## Ba<sub>2</sub>Cu<sub>5</sub>Ga<sub>4</sub> in Fmmm, no. 69
r2SCAN results
states at the Fermi level per eV per atom of its element (Ba 5d): 0.57
states at the Fermi level per eV per atom of its element (Cu 3d): 0.094
states at the Fermi level per eV per atom of its element (Ga 4s): 0.050
states at the Fermi level per eV per atom of its element (Ga 4p): 0.53

## Au12In3Sn in Pmm2
r2SCAN results
states at the Fermi level per eV per atom of its element (Au 5d): 0.084
states at the Fermi level per eV per atom of its element (In 5s): 0.14
states at the Fermi level per eV per atom of its element (In 5p): 0.35
states at the Fermi level per eV per atom of its element (Sn 5s): 0.13
states at the Fermi level per eV per atom of its element (Sn 5p): 0.39

## PdAgAl<sub>2</sub> in Fm-3m, no. 225
r2SCAN results
states at the Fermi level per eV per atom of its element (Pd 4d): 0.11
states at the Fermi level per eV per atom of its element (Ag 4d): 0.041
states at the Fermi level per eV per atom of its element (Al 3p): 0.23

## Zr<sub>2</sub>IrCu in Fm-3m, no. 225
r2SCAN results
states at the Fermi level per eV per atom of its element (Zr 4d): 1.00
states at the Fermi level per eV per atom of its element (Ir 5d): 0.42
states at the Fermi level per eV per atom of its element (Cu 3d): 0.17

## Zr<sub>2</sub>Pd<sub>3</sub>Zn in P4mm, no. 99
r2SCAN results
states at the Fermi level per eV per atom of its element (Zr 4d): 0.81
states at the Fermi level per eV per atom of its element (Pd 4d): 0.14
states at the Fermi level per eV per atom of its element (Zn 3d): 0.010

## Cr(SO<sub>4</sub>)<sub>2</sub> in C2/m, no. 12
r2SCAN+U+rVV10 results
states at the Fermi level per eV per atom of its element (Cr 3d): 0.81
states at the Fermi level per eV per atom of its element (S 3p): 0.005
states at the Fermi level per eV per atom of its element (O 2p): 0.16

## LaNi<sub>2</sub>RuGa<sub>4</sub> in R-3m, no. 166
r2SCAN results
states at the Fermi level per eV per atom of its element (La 5d): 0.67
states at the Fermi level per eV per atom of its element (La 4f): 0.15
states at the Fermi level per eV per atom of its element (Ni 3d): 0.49
states at the Fermi level per eV per atom of its element (Ru 4d): 0.69
states at the Fermi level per eV per atom of its element (Ga 4s): 0.036
states at the Fermi level per eV per atom of its element (Ga 4p): 0.25

## ZrPtH in P4/nmm, no. 129
r2SCAN results
states at the Fermi level per eV per atom of its element (Zr 4d): 0.53
states at the Fermi level per eV per atom of its element (Pt 5d): 0.14
states at the Fermi level per eV per atom of its element (H 1s): 0.021

## Sr<sub>2</sub>Ru<sub>3</sub>B<sub>5</sub> in C2, no. 5
r2SCAN results
states at the Fermi level per eV per atom of its element (Sr 4d): 0.24
states at the Fermi level per eV per atom of its element (Ru 4d): 0.39
states at the Fermi level per eV per atom of its element (B 2p): 0.15

## Co<sub>4</sub>Ni in I4/m, no. 87
r2SCAN results
states at the Fermi level per eV per atom of its element (Co 3d): 0.81
states at the Fermi level per eV per atom of its element (Ni 3d): 0.79

## SrNi<sub>4</sub>Si<sub>4</sub> in P4<sub>2</sub>/nmc, no. 137
r2SCAN results
states at the Fermi level per eV per atom of its element (Sr 4d): 0.29
states at the Fermi level per eV per atom of its element (Ni 3d): 0.39
states at the Fermi level per eV per atom of its element (Si 3p): 0.25

## PdGeIrO<sub>6</sub> in P-31c, no. 163
r2SCAN results
states at the Fermi level per eV per atom of its element (Pd 4d): 0.36
states at the Fermi level per eV per atom of its element (Ge 4s): 0.045
states at the Fermi level per eV per atom of its element (Ge 4p): 0.019
states at the Fermi level per eV per atom of its element (Ir 5d): 0.99
states at the Fermi level per eV per atom of its element (O 2p): 0.18